Calculated properties

Within r2SCAN, Pb3Hg5S8 (space group P3m1, #156) is found to have a directionally averaged hole effective mass (harmonic mean) of 0.228 m₀.
Sr2TaNbN2O4 (space group P4cc, #103) (at 7.5 GPa) was studied in r2SCAN, where its electron band mass equals 0.56 m₀.
Within PET-MAD-S 1.6 (machine-learned potential), HfSnPtS6 (space group P-31c, #163) (remark: doubtful: it includes the strain energy of another functional's geometry) is found to have an E − E(P312 ordering) of -0.680 meV per atom.
TiCrIr6 (space group P-6m2) was studied in HSE06, where its lowest optical-branch frequency at the BZ center (negative for an imaginary mode) equals 88.79 cm-1.
cubic BaZrO3 (space group Pm-3m) (-3% biaxial strain in the (110) plane) was studied in LDA, where its electron band mass equals 0.46 m₀.
Ir5Pd (space group P4/mmm, #123) (on the lattice of Pt5Pd) was studied in PET-OMat-S (machine-learned potential), where its B_0 equals 210 GPa.
Within MACE-MPA-0 (machine-learned potential), Mn5In2Al (space group I4/mmm, #139) (remark: doubtful: it relaxed to a cell whose proportions differ from the given one's by over 8%) is found to have a single-crystal elastic constant C44 of 89.36 GPa, a Hill-averaged Poisson ratio of 0.288, a v_L (polycrystal) of 4.829 km s⁻¹, a polycrystalline transverse sound velocity of 2.634 km s⁻¹ and an elastic-constant Debye temperature T_D of 354.7 K.
Within PBEsol+DMFT, Co3Al5 (space group Cmmm, #65) is found to have a largest local d moment surviving at long times in the paramagnet of 0.213 μ_B, a largest instantaneous d-shell magnetic moment of 1.344 μ_B and a quasiparticle mass renormalisation of 1.448.